With DFT (PBE), we obtain for GeO₃Sn in No. 155 a C13 of 89.69 GPa, a C33 of 205.3 GPa and a C44 of 15.02 GPa.
With DFT (PBEsol), we obtain for Ga5P2As2Sb in I-4m2 a C13 of 50.13 GPa, a C33 of 111.1 GPa and a C44 of 53.35 GPa.